Calculated properties

Task: estimate the HSE06 result for freestanding 2H-WSe$_{2}$ (monolayer, 2% biaxial compressive strain) with one W interstitial inside the sheet (remark: the same atoms are lower as another defect; such values missed their lab check).
Answer: acceptor ionization energy (0/1-) 2.18 eV, trap depth E$_{c}$ − E$_{t}$ (0/1-) -0.03 eV, ε(0/-1) − E$_{vac}$ -3.22 eV, trap level E$_{t}$ − E$_{v}$ (1-/2-) 2.61 eV, trap depth E$_{c}$ − E$_{t}$ (1-/2-) -0.46 eV and ε(-1/-2) − E$_{vac}$ -2.79 eV

Task: estimate the LDA result for Sc/Nb co-substituted Pca2₁ HfO$_{2}$ (Sc on 3.12% of cation sites, Nb on 3.12% of cation sites) (0 GPa, Hf$_{30}$ScNbO$_{64}$ quasirandom supercell, single configuration) (remark: not checked against measurements).
Answer: mean electronic dielectric constant 5.23

Task: estimate the r2SCAN ΔSCF result for an O atom (neighbours Ga at 1.84 Å (which has 4 O), Ga at 1.90 Å (5 O), In at 2.34 Å (6 O)) in amorphous indium gallium zinc oxide with an atomic ratio of In:Ga:Zn = 2:2:1 (non-defective cell, melt-quench realization 1) (remark: not checked against measurements; a learned potential made the glass).
Answer: oxygen 1s core-level binding energy minus its mean value in the film without defects 0.44 eV

Q: What does r2SCAN+rVV10//rev-vdW-DF2 give for cyclo[CH(O)CH$_{2}$CHCHCHCH](ads) on Mo(110) (remark: the same calculation in rev-vdW-DF2 missed its lab check)?
A: The formation energy w.r.t. H$_{2}$O(g) + CH$_{4}$(g) + H$_{2}$(g) is 3.99 eV.

Task: estimate the HSE06 result for wurtzite Al0.67Sc0.33N with Mg on 4.17% of the cation sites and Ti on 4.17% of the cation sites (stress-free, one quasi-random Al28Sc16Ti2Mg2N48 cell) (remark: this method missed its lab check).
Answer: calculated bandgap energy (counting any defect levels) 3.87 eV

Task: estimate the r2SCAN-D4//ωB97X-D3(BJ) result for the gas-phase dissociative ionization e⁻ + TaMeCl3 → TaMeCl2⁺ + Cl + 2 e⁻ (remark: not checked against measurements).
Answer: 0 K thermochemical threshold energy 11.73 eV

Q: What does ωB97M-V//ωB97X-D3(BJ) give for the gas-phase dissociative electron attachment e⁻ + PCl2(OiPr) → PCl(OiPr) + Cl⁻ (remark: not checked against measurements)?
A: The 0 K thermochemical threshold energy is 0.05 eV.

Q: What does HSE06-D3(BJ)//r2SCAN+rVV10 with a ωB97M-V cluster correction give for the etch step (*C)3Si(OH) + HBr(g) → (*C)3SiBr + H2O(g) (HBr replacing OH) on 4H-SiC(0001) with all surface Si atoms passivated by one OH each (0.98 nm² surface cell) (remark: r2SCAN+rVV10 missed its lab check on barriers; a higher saddle may lie on the way; on the hexagonally stacked one of this polytype's two terraces; the saddle covers only a later part of the step; the saddle may be that of another motion)?
A: The forward barrier from the adsorbed state is 2.63 eV, the TS energy relative to isolated reactants is 2.36 eV and the overall activation barrier including desorption (largest uphill energy difference from any state to a later one) is 2.63 eV.

Q: What does r2SCAN+rVV10 give for polar orthorhombic (Pca21) ZrO$_{2}$ with Sc on 6.25% of the cation sites and compensating vacancies on 1.56% of the O sites (coherent with the (001) plane of the polar phase at -3% biaxial strain, in its own most stable orientation, one SQS supercell (Zr$_{30}$Sc$_{2}$O$_{63}$))?
A: The Sc effective coordination number is 6.2, the average bond length of Sc is 2.129 Å, the Zr effective coordination number is 6.7, the average bond length of Zr is 2.134 Å, the O effective coordination number is 3.4 and the average bond length of O is 2.132 Å.

Task: estimate the rev-vdW-DF2 result for the elementary step *Al(CH$_{3}$)$_{2}$ + *WOCl$_{4}$ → *Al(CH$_{3}$)$_{2}$Cl + *WOCl$_{3}$ on the W(110) surface (remark: the saddle is only one stage's, and another may be higher; the barrier may be too low, as DFT didn't follow the whole path; DFT didn't follow the whole path).
Answer: W-Cl separation at the saddle point for the dissociating bond 3.19 Å, Al–Cl distance in the transition state, forming bond 2.22 Å, modulus of the imaginary harmonic frequency of the transition structure on a rigid slab 23 1/cm, q$_{Bader}$(ads) at the TS -1.86 e and ZPE correction to E$_{a}$,fwd -0.02 eV

Task: estimate the r2SCAN-D4/SMD//B3LYP-D4 result for the reaction of HF with B(OH)$_{2}$–OB(OH)$_{2}$ (model compound for B$_{2}$O$_{3}$) that cleaves the B–O linkage in aqueous solution (with 3 extra explicit water molecules and 1 M etchant, via an associative route) (remark: this method missed its lab check).
Answer: activation free energy at 25 °C (largest rise from the reactants or any earlier minimum) 41.8 kJ/mol and log₁₀(k$_{TST}$/s⁻¹) per bond (25 °C, [etchant] = 1 M) 5.5

Q: What does LC-ωPBE-D3(BJ)/SMD//B3LYP-D4 give for the Ge-H cleavage reaction between the HF$_{2}$⁻ anion and SiGe in aqueous media (cluster model: GeH(SiH$_{3}$)$_{2}$-H) (explicit solvation by 3 extra waters, 1 molar etchant, direct channel, not via an adduct) (remark: this method missed its lab check; the change with temperature is unreliable; ωB97M-V's barriers for Ge and SiGe are far above those from measured etch rates)?
A: The log₁₀(k$_{TST}$/s⁻¹) per bond (80 °C, [etchant] = 1 M) is -9.6.

Task: estimate the B2GP-PLYP-D3(BJ)//ωB97X-D3(BJ) result for the gas-phase dissociation SiH3(OtBu) → SiH3 + OtBu (remark: not checked against measurements).
Answer: energy required to break the bond at T = 0 K 4.76 eV

Q: What does PBEsol ΔSCF on r2SCAN geometries give for a Ti atom (bonded to 5 N at 1.93 to 2.12 Å; 2.4 Å from the defect's centre; 0.3 Å into the electrode from the electrode's outer plane) at an O vacancy (2.1 Å into the amorphous HfO2 from the electrode's outer plane) in a stack of TiN(001)–amorphous HfO$_{2}$–TiN(001) junction with O added at an areal density of 5.2 nm⁻² (remark: atoms' shifts narrowly missed their lab check; one small model of the interface; the stack has a lower, rebuilt form)?
A: The Ti 2p core-level shift (CLS) referenced to the same atom in the defect-free cell is -0.51 eV, the initial-state component of the Ti 2p CLS vs. the same atom in the defect-free cell is -0.05 eV and the contribution of final-state screening to the titanium 2p XPS shift compared with the same atom without the defect is -0.46 eV.

Task: estimate the HSE06 on r2SCAN+rVV10 geometries result for t-phase ZrO$_{2}$ (P42/nmc) with 6.25% La (cation-site basis) and 1.56% compensating O vacancies (O-site basis) (coherent with the (111) plane of the polar phase at -3% biaxial strain, in its own most stable orientation, one SQS supercell (Zr$_{30}$La$_{2}$O$_{63}$)) (remark: not checked against measurements; the tetragonal cell is distorted, and is tetragonal only on average).
Answer: calculated bandgap energy (counting any defect levels) 5.46 eV

Q: What does B3LYP-D4/C-PCM give for the second transition state in the aqueous cleavage of the Si-O bond of Si(CH3)2F-OSiH3 (a cluster model of a low-k organosilicate) by acid hydrolysis with H3O⁺ (3 further explicit waters, etchant at 1 mol/L, associative path; at this point: Si-O breaks) (remark: a structure keeps a stray imaginary mode)?
A: The distance between the central Si and the leaving O is 2.306 Å and the imaginary-mode frequency ν$_{i}$ (magnitude) is 87 1/cm.

Q: What does ωB97X-D3(BJ) give for gaseous Cu(NEtMe)⁺ (doublet, cation of: (ethylmethylamido)copper)?
A: The Hirshfeld charge on Cu is 0.63 e, the Hirshfeld charge of the ethylmethylamido group is 0.37 e, the Hirshfeld N$_{α}$ − N$_{β}$ for the Cu atom is 0.07 and the Hirshfeld spin population on the NEtMe ligand is 0.93.

Q: What does PBEsol give for the band of the antisymmetric N-C stretch of CH3 bonded to N (mixed with the skeletal bend at Si bonded to C and three N; 2 modes per cell) at the reacting site after the step N-H* + SiMe2(NMe2)2 → N-SiMe(NMe2)2* + CH4 on β-Si3N4(0001) with 6.0 NH2 and 6.0 NH per nm² (1.5 nm² cell) (remark: such values missed their lab check in r2SCAN+rVV10; the product may have lower forms)?
A: The intensity-weighted ⟨ν̃_harm⟩ is 1194 1/cm.

Q: What does rev-vdW-DF2//r2SCAN+rVV10 give for MeSH adsorbed on Si(100)-(2×1), with one H on each dimer atom (coverage 0.85 per nm², intact) (remark: not checked against measurements)?
A: The electronic adsorption energy ΔE$_{ads}$, exothermic negative is -0.25 eV.

Q: What does ωB97M-V/SMD//B3LYP-D4 with no outer waters give for [Co(C$_{2}$H$_{8}$N$_{2}$)(OH)(H$_{2}$O)$_{2}$]⁺(aq) (trigonal bipyramidal, quartet, ligand bound by 2 amine N; ligand, in any protonation state: ethylenediamine)?
A: The Co IAO atomic charge is 1.36 e, the intrinsic atomic orbital charge on the ethylenediamine ligand is 0.27 e, the average intrinsic atomic orbital (IAO) charge per coordinated water molecule is 0.08 e, the hydroxo ligand charge q(OH) from IAO population analysis is -0.78 e, the IAO partial charge of the most positively charged hydrogen atom is 0.438 e and the electron spin population at the cobalt centre is 2.75.

Q: What does r2SCAN+rVV10 give for the reaction O-H* + RuCp2 → O-Ru(C5H5)* + CpH (RuCp2 = bis(cyclopentadienyl)ruthenium) at a full inhibitor layer of (dimethylamino)trimethylsilane (bound by SiMe3(NMe2) + H* → SiC3H9* + C2H7N; 2.8 per nm²) on non-crystalline SiO$_{2}$ with 4.1 surface OH groups per square nanometer (1.45 nm² supercell) (remark: one patch of a glass that a learned potential made; the slab has a lower form)?
A: The Bader charge of the reacting O atom at the transition state is -1.44 e, the Bader charge of the reacting H atom at the transition state is 0.41 e, the Bader charge of the reacting Ru atom at the transition state is 0.83 e and the Bader charge of the reacting C atom at the transition state is -0.18 e.

Q: What does LDA on PBEsol geometries give for Si lattice sites left vacant at random in Mo$_{5}$Si$_{3}$ (pentamolybdenum trisilicide) [I4/mcm, tetragonal] (c = 6.2/100 per lattice site, or 17% relative to Si sites only)?
A: The Fermi-level DOS per atom is 0.67 states/(eV atom).

Q: What does r2SCAN+rVV10 give for the reaction La-O + H2O → La-OH + H-O of one molecule with one La-O bond in amorphous-phase La$_{2}$Si$_{2}$O$_{7}$ (one typical site with d(La–O) = 2.51 Å, CN(attacked La) = 7 O, CN(leaving O) = 1 Si + 2 La, angles at O = 97° and 136° to this bond) (remark: this method missed its lab check on reaction energies; a learned potential made the glass; other bonds change too; the search is unsure in glasses with a metal)?
A: The net reaction energy E$_{rxn}$ (reference: molecule in vacuum and empty glass matrix, negative values favorable) is 0.12 eV.

Q: What does r2SCAN on HSE06 geometries give for the O$_\text{i}$–O$_\text{i}$ complex in β-gallium oxide (charge state +1, total spin 1/2, approximate point group C1) (remark: this charge is never the stable one)?
A: The total spin-up minus spin-down population of the Ga atoms is -0.01 electrons and the total spin-up minus spin-down population of the O atoms is 1.01 electrons.